tetragonal SrRhGeSi2 (I4mm)
functional: hybrid DFT (HSE06)
DOS within ~0.4 eV of EF: 0.322 states/eV per atom

trigonal BaCaAsP (P3m1)
functional: RPA@r2SCAN
mixing enthalpy with respect to P-6m2 BaCaAs2 and P-6m2 BaCaP2: 8.630 meV per atom

cubic Cs3CoH6 (Fm-3m), neutral vacancy on the cesium sublattice (6-fold site), 30-atom cell, from the pure elements
functional: SCAN
remark: doubtful: it includes the strain energy of another functional's geometry
energy of formation: 1.62 eV

zinc-blende boron phosphide, tellurium at the boron position, 1 in 27
functional: hybrid DFT (HSE06)
remark: doubtful
calculated largest energy gap near the Fermi level: 0.759 eV
net spin magnetic moment per cell: 0.250 μ_B
maximum local spin moment: 0.038 μ_B
expt.: undoped BP (adamantine, F-43m): band gap = 2.0 eV (300 K)

orthorhombic copper indium sulfide (Pna21), (010)-oriented surface, 15.5 Å film
functional: PET-OMat-S (machine-learned potential)
surface energy γ: 0.38 J/m^2

monoclinic CdZnGeO4 (Cm), neutral fluorine in an interstitial position, 28-atom cell, from the pure elements
functional: DFT (LDA)
remark: doubtful: it includes the strain energy of another functional's geometry
energy of formation: -0.99 eV

monoclinic Y6PSb5 (C2/m)
functional: DFT (r2SCAN)
mean separation ⟨d⟩ between yttrium and its 6 closest neighbors: 3.065 Å

orthorhombic CaSn2O3 (Pnma), two-dimensional structure, 1 layer
functional: TPSS
conduction band minimum below the vacuum level: 2.65 eV

ZrO2 (Pbcn)
functional: SevenNet-l3i5 (machine-learned potential)
formation energy: -3.31 eV/atom
expt.: ZrO2 (phase not stated): formation enthalpy = -1097 kJ/mol (298 K)

Cd3HgS4 (Pm-3m)
functional: mTASK
remark: doubtful
k at 589 nm: 0.105

rhombohedral Sb4Te3 (R-3m), titanium at the antimony position (6-fold site), 1 in 16
functional: DFT-PBEsol
ΔE_sub: -0.87 eV

kesterite copper zinc germanium sulfide, cadmium at the germanium position, 1 in 4
functional: DFT (r2SCAN)
ΔE_sub: 0.49 eV

monoclinic Fe3Co2Pt3Ni4 (Pm), neutral vacancy on the nickel sublattice (next to 3 Co, 4 Fe, 3 Ni and 2 Pt), 24-atom cell, from the pure elements
functional: DFT (r2SCAN)
remark: doubtful: it includes the strain energy of another functional's geometry
energy of formation: 1.86 eV

Ta2VO6 (P42/mnm), Ge substituting for O (site 1 of 2), 1 in 24
functional: DFT-PBEsol
remark: not the ground state; doubtful: the cell isn't fully relaxed
net spin magnetic moment per cell: 10.77 μ_B
maximum local spin moment: 2.008 μ_B

Mo4S5Se2Te, two-dimensional structure
functional: hybrid DFT (HSE06)
remark: doubtful
IP: 5.69 eV

monoclinic In5P2As2Sb (Cm), tin at the indium position (next to 2 As and 2 P), 1 in 15
functional: hybrid DFT (HSE06)
remark: doubtful: it includes the strain energy of another functional's geometry
ΔE_sub: 1.36 eV

orthorhombic Cd2HgS3 (Cmc21)
functional: DFT (r2SCAN)
G_VRH: 16.11 GPa
Hill-averaged Young's modulus: 44.34 GPa
Poisson's ratio (Hill): 0.376
polycrystalline longitudinal sound velocity: 3.793 km/s
speed of sound (shear waves, polycrystal): 1.691 km/s
elastic-constant Debye temperature TD: 192.7 K

IrCo2 (P-6m2)
functional: SevenNet-l3i5 (machine-learned potential)
remark: not the ground state
cell volume per atom: 12.3 Å³/atom

monoclinic HfTaNb2S8 (C2/m), two-dimensional structure, 1 layer
functional: r2SCAN+D3(BJ)
DOS within ~0.2 eV of EF: 0.358 states/eV per atom

tetragonal ZrFe4P2 (P42/mnm), oxygen at the phosphorus position, 1 in 8
functional: PBEsol+DMFT
long-time d-shell moment in the paramagnet (maximum over sites): 0.672 μ_B
instantaneous d-shell moment (maximum over sites): 1.915 μ_B

tetragonal CaZn2GaSi (I-4m2), (100)-oriented surface, 4.0 Å film
functional: DFT-PBEsol
work function Φ: 4.26 eV

monoclinic Ti3TaAl4 (C2/m)
functional: DFT (r2SCAN)
lattice constant a: 9.908 Å
cell length b: 5.624 Å
c: 4.956 Å

rhombohedral Y4RuCu2Zn (R-3m), cadmium at the copper position, 1 in 8
functional: PET-OMat-S (machine-learned potential)
ΔE_sub: -0.05 eV

tetragonal RbLiWO4 (I-4)
functional: DFT-PBEsol
calculated largest energy gap near the Fermi level: 4.966 eV
calculated HOMO-LUMO gap: 4.966 eV

trigonal MoZnInF6 (P312), (11-20)-oriented surface, 5.5 Å film
functional: r2SCAN+rVV10
conduction band minimum below the vacuum level: 3.18 eV

trigonal AlPSiS (P3m1)
functional: PBEsol+D3(BJ)
effective mass of electrons: 0.57 mₑ

tetragonal TaMo3 (P4/mmm), neutral antisite tantalum on the molybdenum sublattice (site 2 of 4), 32-atom cell, Mo-rich
functional: BEEF-vdW
remark: doubtful: it includes the strain energy of another functional's geometry
energy of formation: -0.05 eV

rhombohedral Ga5AlN4P2 (R3), boron at the gallium position (next to 4 N), 1 in 10
functional: hybrid DFT (HSE06)
calculated largest energy gap near the Fermi level: 1.549 eV
calculated HOMO-LUMO gap: 1.549 eV

tetragonal CoPt2Cu (I4/mmm)
functional: DFT-PBEsol
DOS within ~0.2 eV of EF: 1.189 states/eV per atom
average Fermi velocity: 2.846 10⁵ m/s
electron spin polarization in an energy window around EF: -63.09 %
G_VRH: 93.90 GPa
Hill-averaged Young's modulus: 249.0 GPa
c11: 327.7 GPa

tetragonal CoPtNi2 (I-4m2), (100)-oriented surface, 5.4 Å film
functional: DFT (r2SCAN)
electron spin polarization in an energy window around EF: -71.78 %
maximum local spin moment: 2.216 μ_B

monoclinic Ag2HgGeS2Se2 (C2), neutral antisite sulfur on the selenium sublattice, 32-atom cell, from the pure elements
functional: DFT (r2SCAN)
energy of formation: -0.08 eV

Cr2FeAl (F-43m), (110) surface, 4.0 Å film
functional: WC
remark: doubtful: it includes the strain energy of another functional's geometry
surface energy γ: 2.39 J/m^2